Computed values

Within HISS, F_O in amorphous In-Zn oxide (In:Zn = 1:1) (averaged across sites) (remark: a learned potential made the glass; not checked against measurements; the sites that gave a value needn't be typical; some of the neutral vacancies are shallow in r2SCAN, and may ionise in a larger cell) is found to have a Fermi level, counted upwards from the conduction band minimum, at which the ion takes two electrons and parts into a neutral O vacancy and a distant ion (charge +1) of 0.47 eV.
fluorine incorporated in place of oxygen in the amorphous InGaZnO4 network (O site coordinated by one Ga (1.86 Å), one In (2.17 Å) and two Zn (2.18, 2.19 Å) in the pristine host) was studied in r2SCAN meta-GGA (remark: a learned potential made the glass; not checked against measurements; one site in one model), where its Fermi level, counted upwards from the conduction band minimum, at which the ion takes two electrons and parts into a neutral O vacancy and a distant ion (charge +1) equals 0.73 eV.